DFT results

Within rev-vdW-DF2//r²SCAN+rVV10, the reaction Mo(CO)6 → Mo(CO)5* + CO* at a full inhibitor layer of CF3COOH (bound by CF3COOH → C2O2F3* + ½ H2; 5.6 per nm²), less one molecule per cell, on TiN (100), bare (lateral cell area: 1.78 nm²) (remark: not checked against measurements) is found to have an energy change of reaction from isolated reactants to adsorbed products of 0.71 eV.